DFT results

Within rev-vdW-DF2//r2SCAN+rVV10, the removal of one surface atom as H2O(g) on initially adsorbate-free hexagonal La2O3(0001) bearing 5.8 adsorbed HF per nm² (1.20 nm² slab cell) (remark: not checked against measurements; a rebuilt layer, which a real surface needn't reach; an upper bound) is found to have a ΔE_removal at the most favorable site found, with any ligands drawn from the surface of 2.23 eV. An N atom (bonded to 2 C and Al, and to Al of the surface; one of 3 alike) of intact adsorbed Al(NMe2)3 on bare α-Al2O3 (0001) substrate (adsorption density 0.73 nm⁻²) was studied in HSE06 ΔSCF on r2SCAN+rVV10 geometries (remark: not checked against measurements; partly dissociated, with a bond stretched by over 18%), where its N 1s core-electron binding energy shift (ΔCEBE) from N bonded to 2 C and Al in an isolated Al(NMe2)3 molecule equals 0.43 eV. The band of the O-H stretch of OH bonded to Hf and Sn (one mode per cell) at the reacting site after the step Sn-O-H* + HfCl4 → Sn-O-HfCl3* + HCl (earlier: SnCl4 binds at O-H and loses Cl as HCl, then H2O replaces the grafted group's Cl with OH, releasing HCl (three times)) on low-cristobalite SiO2(101) (single-silanol coverage: 4.9 nm⁻²) (1.6 nm² per periodic cell) was studied in rev-vdW-DF2 (remark: not checked against measurements; the product may have lower forms), where its integrated IR absorption intensity per cell, polarised along the surface normal equals 0.0 km/mol. An O atom (bonded to 2 In and 1 Zn; 3.93 Å from the defect) at an O vacancy holding two H (charge 0; as two H on metals; the missing O was bonded to 4 Zn; nearest metals Zn at 1.9 Å, Zn at 1.9 Å, Zn at 1.9 Å, Zn at 2.2 Å and Ga at 3.5 Å) in a-InGaZnO (In:Ga:Zn = 5:1:6) was studied in r²SCAN (remark: not checked against measurements; a learned potential made the glass; with the core hole its sign may differ), where its O 1s binding energy shift in the initial-state approximation, relative to the O mean in the pristine film equals -0.28 eV and its change in the atom's initial-state O 1s binding energy on introducing the defect equals 0.00 eV. Within optB88-vdW//rev-vdW-DF2, the surface reaction Al(Me-amd)(C2H5)2* ⟶ Al(C2H5)2* + Me-amd* on an Al-terminated Ni2Al3(10-11) slab (Me-amd: N,N'-dimethylacetamidinate) (remark: the same calculation in rev-vdW-DF2 missed its lab check) is found to have an activation energy from the adsorbed reactant of 0.88 eV and a transition-state energy referenced to the vapor-phase reactant of -1.57 eV. An O atom (bonded to 2 In and 2 Zn at 1.99 to 2.51 Å) in amorphous In-Zn mixed oxide with a molar In-to-Zn ratio of 1:2 (pristine, quenched model 3) was studied in r²SCAN (remark: such values missed their lab check; a learned potential made the glass), where its nuclear quadrupole coupling constant C_Q of ¹⁷O equals 3.35 MHz and its η (EFG) equals 0.21. Within HSE, the Ga vacancy in gallium(III) antimonide-I (most favourable atomic arrangement for each defect charge) (remark: not checked against measurements) is found to have a formation energy relative to the unstrained crystal at -1.5% hydrostatic volume strain, charge -2, Fermi energy at the valence band edge of -123 meV, a formation energy relative to the unstrained crystal at +1.5% hydrostatic volume strain, charge -2, Fermi energy at the valence band edge of 102 meV, a ΔEf at -2% biaxial strain in the (001) plane, lowest-energy defect orientation, q = -2, EF = E_VBM of -453 meV, a ΔEf at +2% biaxial strain in the (001) plane, lowest-energy defect orientation, q = -2, EF = E_VBM of -200 meV, a ΔE_form (-1% strain, uniaxial stress ∥ [110], q = -2, EF at VBM, most stable orientation) of -218 meV and a ΔE_form (+1% strain, uniaxial stress ∥ [110], q = -2, EF at VBM, most stable orientation) of -51 meV. An ordered monolayer of the thiol C4H10S (R-SH → RS* + ½ H2, R = butyl) on Ta-terminated (0001) face of θ-TaN (molecular coverage 5.38 nm⁻², 2 per periodic cell) was studied in rev-vdW-DF2 (remark: this kind of calculation missed its lab check), where its ML thickness (top atom of uncoated substrate to top atom of film, leaving out H) equals 6.6 Å.